First-principles data

cubic RhHfLiGe [F-43m] by LDA => shear modulus (Hill average) 79.08 GPa, Young's modulus (Hill average) 204.7 GPa, elastic constant C11 226.4 GPa, elastic constant C12 135.7 GPa, elastic constant C44 114.7 GPa
hexagonal Mo6ZrP4 [P-6m2] by SevenNet-0 (machine-learned potential) => shear modulus (Hill average) 41.51 GPa, Young's modulus (Hill average) 117.3 GPa, elastic constant C11 313.8 GPa, elastic constant C12 246.8 GPa, elastic constant C13 182.9 GPa, elastic constant C33 231.3 GPa
orthorhombic TiCs2Br4I2 [Immm] by PET-OMat-S (machine-learned potential) => shear modulus (Hill average) 3.93 GPa, Young's modulus (Hill average) 9.86 GPa, Poisson's ratio (Hill average) 0.254, longitudinal speed of sound in a polycrystal 1.727 km/s, transverse speed of sound in a polycrystal 0.992 km/s, elastic Debye temperature 95.16 K
rhombohedral Ga5N4Sb [R3m] by PET-MAD-S 1.6 (machine-learned potential) => shear modulus (Hill average) 39.05 GPa, Young's modulus (Hill average) 103.4 GPa, elastic constant C11 240.6 GPa, elastic constant C12 94.41 GPa, elastic constant C13 17.68 GPa, elastic constant C33 173.7 GPa
hexagonal Rh2B3 [P63/mmc] by MACE-MPA-0 (machine-learned potential) (remark: doubtful: it relaxed to a cell whose proportions differ from the given one's by over 8%) => shear modulus (Hill average) 92.55 GPa, Young's modulus (Hill average) 245.2 GPa, elastic constant C11 282.8 GPa, elastic constant C12 150.2 GPa, elastic constant C13 198.1 GPa, elastic constant C33 590.9 GPa
rhombohedral Al3CuIr3 [R3m] by SevenNet-0 (machine-learned potential) => shear modulus (Hill average) 45.77 GPa, Young's modulus (Hill average) 127.5 GPa, elastic constant C11 250.1 GPa, elastic constant C12 160.1 GPa, elastic constant C13 158.8 GPa, elastic constant C33 340.1 GPa
WMoO6 [P4/nmm] by PET-OMAD-S (machine-learned potential) => shear modulus (Hill average) 80.66 GPa, Young's modulus (Hill average) 203.2 GPa, elastic constant C11 299.8 GPa, elastic constant C12 177.5 GPa, elastic constant C13 77.91 GPa, elastic constant C33 144.7 GPa
Sc5Sb [Cmmm] by MACE-MPA-0 (machine-learned potential) => shear modulus (Hill average) 29.81 GPa, Young's modulus (Hill average) 76.28 GPa, Poisson's ratio (Hill average) 0.279, longitudinal speed of sound in a polycrystal 4.872 km/s, transverse speed of sound in a polycrystal 2.696 km/s, elastic Debye temperature 312.7 K
LaAu2Li2 [I4/mmm] by MACE-MPA-0 (machine-learned potential) => shear modulus (Hill average) 16.69 GPa, Young's modulus (Hill average) 44.66 GPa, elastic constant C11 67.66 GPa, elastic constant C12 42.76 GPa, elastic constant C13 33.49 GPa, elastic constant C33 61.04 GPa
triclinic NiMo2W2 [P1] by EAM (force field) => shear modulus (Hill average) 106.9 GPa, Young's modulus (Hill average) 278.7 GPa, Poisson's ratio (Hill average) 0.303, longitudinal speed of sound in a polycrystal 5.294 km/s, transverse speed of sound in a polycrystal 2.813 km/s, elastic Debye temperature 377.8 K
tetragonal W5Ti4Ta [P4/mmm] by PBEsol (remark: doubtful) => shear modulus (Hill average) 50.40 GPa, Young's modulus (Hill average) 140.2 GPa, Poisson's ratio (Hill average) 0.391, longitudinal speed of sound in a polycrystal 4.537 km/s, transverse speed of sound in a polycrystal 1.922 km/s, elastic Debye temperature 258.2 K
rhombohedral V2Ti5 [R-3m] by PET-OMat-S (machine-learned potential) => shear modulus (Hill average) 24.87 GPa, Young's modulus (Hill average) 69.38 GPa, elastic constant C11 144.6 GPa, elastic constant C12 108.9 GPa, elastic constant C13 79.10 GPa, elastic constant C33 167.7 GPa
tetragonal NiCs2BrCl5 [I4mm] by PBEsol => shear modulus (Hill average) 6.39 GPa, Young's modulus (Hill average) 16.25 GPa, elastic constant C11 22.60 GPa, elastic constant C12 6.08 GPa, elastic constant C13 8.39 GPa
orthorhombic PdSiTe [Pca21] by PET-MAD-S 1.6 (machine-learned potential) => shear modulus (Hill average) 49.88 GPa, Young's modulus (Hill average) 128.4 GPa, Poisson's ratio (Hill average) 0.287, longitudinal speed of sound in a polycrystal 4.827 km/s, transverse speed of sound in a polycrystal 2.640 km/s, elastic Debye temperature 321.5 K
orthorhombic CuPt2Si [Fmmm] by PET-OMat-S (machine-learned potential) => shear modulus (Hill average) 43.01 GPa, Young's modulus (Hill average) 120.0 GPa, Poisson's ratio (Hill average) 0.395, longitudinal speed of sound in a polycrystal 4.165 km/s, transverse speed of sound in a polycrystal 1.733 km/s, elastic Debye temperature 242.4 K
tetragonal MgLiAsO4 [I-4] by SevenNet-0 (machine-learned potential) => shear modulus (Hill average) 21.87 GPa, Young's modulus (Hill average) 57.33 GPa, elastic constant C11 73.48 GPa, elastic constant C12 34.04 GPa, elastic constant C13 43.52 GPa, elastic constant C33 65.37 GPa
monoclinic HgSn3Pb2Te6 [C2/m] by PET-MAD-S 1.6 (machine-learned potential) => shear modulus (Hill average) 17.46 GPa, Young's modulus (Hill average) 45.50 GPa, Poisson's ratio (Hill average) 0.303, longitudinal speed of sound in a polycrystal 2.904 km/s, transverse speed of sound in a polycrystal 1.544 km/s, elastic Debye temperature 160.5 K
rhombohedral Sn4Sc8TeSe3 [R-3m] by PBEsol => shear modulus (Hill average) 24.25 GPa, Young's modulus (Hill average) 65.38 GPa, elastic constant C11 91.01 GPa, elastic constant C12 54.79 GPa, elastic constant C13 63.11 GPa, elastic constant C33 106.8 GPa
tetragonal CdMgS2 [P4/mmm], keeping the MgCdSe2 lattice by MACE-MPA-0 (machine-learned potential) => shear modulus (Hill average) 21.09 GPa, Young's modulus (Hill average) 52.86 GPa, elastic constant C11 74.38 GPa, elastic constant C12 5.00 GPa, elastic constant C13 28.54 GPa, elastic constant C33 48.21 GPa
trigonal SiGe [P3m1] by LDA => shear modulus (Hill average) 61.94 GPa, Young's modulus (Hill average) 149.8 GPa, elastic constant C11 177.1 GPa, elastic constant C12 48.17 GPa, elastic constant C13 32.27 GPa
monoclinic Cu4Si2TeSe5 [Cm] by PBEsol => shear modulus (Hill average) 29.73 GPa, Young's modulus (Hill average) 78.41 GPa, Poisson's ratio (Hill average) 0.319, longitudinal speed of sound in a polycrystal 4.525 km/s, transverse speed of sound in a polycrystal 2.334 km/s, elastic Debye temperature 281.5 K
monoclinic SnHfGe2O8 [C2/m] by MACE-MPA-0 (machine-learned potential) => shear modulus (Hill average) 103.6 GPa, Young's modulus (Hill average) 263.9 GPa, Poisson's ratio (Hill average) 0.274, longitudinal speed of sound in a polycrystal 6.853 km/s, transverse speed of sound in a polycrystal 3.826 km/s, elastic Debye temperature 567.6 K
orthorhombic NiFe3 [Cmmm] by MACE-MPA-0 (machine-learned potential) => shear modulus (Hill average) 69.13 GPa, Young's modulus (Hill average) 185.4 GPa, energy relative to the R-3m structure -22.92 meV/atom, Poisson's ratio (Hill average) 0.341, longitudinal speed of sound in a polycrystal 5.995 km/s, transverse speed of sound in a polycrystal 2.948 km/s
tetragonal Co5NbTi4 [P4/mmm] by SevenNet-0 (machine-learned potential) => shear modulus (Hill average) 18.15 GPa, Young's modulus (Hill average) 52.54 GPa, elastic constant C11 174.3 GPa, elastic constant C12 159.6 GPa, elastic constant C13 159.5 GPa, elastic constant C33 183.9 GPa
trigonal Bi2LaLi2Ag [P-3m1] by optB86b-vdW => shear modulus (Hill average) 15.01 GPa, Young's modulus (Hill average) 40.60 GPa, elastic constant C11 86.70 GPa, elastic constant C12 23.44 GPa, elastic constant C13 28.91 GPa, elastic constant C33 76.40 GPa
PtCuPS2 [Cmc21] by MACE-MPA-0 (machine-learned potential) => shear modulus (Hill average) 37.91 GPa, Young's modulus (Hill average) 102.8 GPa, Poisson's ratio (Hill average) 0.356, longitudinal speed of sound in a polycrystal 4.951 km/s, transverse speed of sound in a polycrystal 2.342 km/s, elastic Debye temperature 305.1 K
monoclinic In2TlRbCl4 [P2/m] by r²SCAN => shear modulus (Hill average) 6.10 GPa, Young's modulus (Hill average) 16.67 GPa, Poisson's ratio (Hill average) 0.366, longitudinal speed of sound in a polycrystal 2.662 km/s, transverse speed of sound in a polycrystal 1.222 km/s
orthorhombic calcium zirconium trioxide by PBEsol => shear modulus (Hill average) 90.44 GPa, Young's modulus (Hill average) 228.4 GPa, Poisson's ratio (Hill average) 0.263, longitudinal speed of sound in a polycrystal 7.750 km/s, transverse speed of sound in a polycrystal 4.394 km/s [lab value: Young's modulus 180 GPa (ceramic)]
trigonal Al2LaScO6 [P-3m1] by SevenNet-l3i5+D3(BJ) (machine-learned potential) => shear modulus (Hill average) 64.12 GPa, Young's modulus (Hill average) 170.1 GPa, elastic constant C11 202.8 GPa, elastic constant C12 114.8 GPa, elastic constant C13 149.3 GPa, elastic constant C33 277.8 GPa
monoclinic PbAg2BaSSe3 [Cm] by MACE-MPA-0 (machine-learned potential) => shear modulus (Hill average) 11.93 GPa, Young's modulus (Hill average) 32.28 GPa, Poisson's ratio (Hill average) 0.352, longitudinal speed of sound in a polycrystal 2.937 km/s, transverse speed of sound in a polycrystal 1.402 km/s, elastic Debye temperature 154.0 K
hexagonal Al3NiCoIrZr3 [P-62m] by SevenNet-0 (machine-learned potential) => shear modulus (Hill average) 19.12 GPa, Young's modulus (Hill average) 54.73 GPa, highest zone-centre vibration of the computed cell 279.2 cm⁻¹, energy relative to the P-6 order -4.586 meV/atom, Poisson's ratio (Hill average) 0.431, longitudinal speed of sound in a polycrystal 4.638 km/s
orthorhombic Ir2W3Ta [Cmmm] by MACE-MPA-0 (machine-learned potential) => shear modulus (Hill average) 64.97 GPa, Young's modulus (Hill average) 181.8 GPa, Poisson's ratio (Hill average) 0.399, longitudinal speed of sound in a polycrystal 4.451 km/s, transverse speed of sound in a polycrystal 1.823 km/s, elastic Debye temperature 244.8 K